Calculated properties

Sc2C (P-3m1), La substituting for Sc, 1 in 18 / r²SCAN+D3(BJ)-ATM+SOC / substitutional energy 1.07 eV
ZrAgZn2 (P4/mmm), W substituting for Zr, 1 in 8 / DFT (r2SCAN) / substitutional energy 1.46 eV
MgPd<sub>7</sub>As<sub>2</sub>Te<sub>2</sub> (I4/mmm), Cl substitutional on Te, 1 of 4 replaced / DFT-PBEsol (remark: doubtful) / substitutional energy 0.45 eV
LaIrPtGa<sub>2</sub> (Cmme), Sn substitutional on Ga (5-fold site), 1 of 12 replaced / AM05 (remark: doubtful: it includes the strain energy of another functional's geometry) / substitutional energy 0.58 eV
BaPtGe3 (I4mm), Bi substituting for Ge (5-fold site), 1 in 15 / DFT-PBEsol / substitutional energy 0.53 eV
zirconium monosulfide (ZrS) (P4/nmm), Fe substitutional on Zr, 1 of 16 replaced / DFT (r2SCAN) (remark: doubtful: the cells may differ in a second way, such as a distortion that only some of them made, so their differences needn't come from the stated change) / substitutional energy 2.01 eV
SnGe<sub>5</sub> (P6<sub>3</sub>mc), Bi substitutional on Ge (site 4 of 5), 1 of 40 replaced / MACE-MPA-0 (machine-learned potential) / substitutional energy 0.61 eV
Cu3Au-type Pt<sub>3</sub>Sn, Cd substitutional on Sn, 1 of 8 replaced / hybrid DFT (HSE06) (remark: doubtful: it includes the strain energy of another functional's geometry) / substitutional energy 0.77 eV
AcCd<sub>2</sub>BiO<sub>6</sub> (R3), Ga substitutional on Cd (site 2 of 2), 1 of 6 replaced / PET-OMat-S+D3(BJ) (machine-learned potential) / substitutional energy -1.85 eV
MgScTiS<sub>4</sub> (Imma), Hf substitutional on Ti, 1 of 4 replaced / DFT (r2SCAN) / substitutional energy -0.80 eV
Cu2Ti3CrS8 (R-3m), N substituting for S (next to 1 Cu and 3 Ti), 1 in 16 / DFT (r2SCAN) (remark: not the ground state) / substitutional energy 0.83 eV
Rb<sub>2</sub>PdN<sub>2</sub>O<sub>4</sub>Cl<sub>2</sub> (Cmce), S substitutional on O, 1 of 16 replaced / r²SCAN+D3(BJ) / substitutional energy 1.83 eV
ordered In<sub>0.875</sub>Ga<sub>0.125</sub>P (Cm), S substitutional on P (site 5 of 8), 1 of 16 replaced / r²SCAN+D3(BJ)-ATM (remark: doubtful: it includes the strain energy of another functional's geometry) / substitutional energy 0.17 eV
CaGa<sub>4</sub>O<sub>7</sub> (C2/c), Mo substitutional on Ga (site 2 of 2), 1 of 16 replaced / hybrid DFT (HSE06) / substitutional energy 3.11 eV
KTlO<sub>2</sub> (R-3m), Cd substitutional on Tl, 1 of 13 replaced / hybrid DFT (HSE06) (remark: doubtful: it includes the strain energy of another functional's geometry) / substitutional energy 1.08 eV
Ba2In2O5 (Ima2), Pb substituting for In (6-fold site), 1 in 8 / PET-OMat-S (machine-learned potential) / substitutional energy 1.72 eV